wurtzite AlN, complex of C at the N position and Hf at the Al position, charge 0, atom: Hf with 1 C at 2.03 Å and 4 N at 2.05 to 2.93 Å, part of the defect by r2SCAN meta-GGA -> net Bader charge on Hf in the ground state 2.12 e